DFT results

At the EAM (force field) level, trigonal ZrNiAgAl (P-3m1, No. 164) shows a c44 of 26.58 GPa, a Voigt-Reuss-Hill Poisson ratio ν_VRH of 0.445, a polycrystalline longitudinal sound velocity of 3.959 km s⁻¹, a polycrystalline shear wave velocity of 1.250 km s⁻¹ and a Debye temperature derived from elastic moduli of 163.0 K.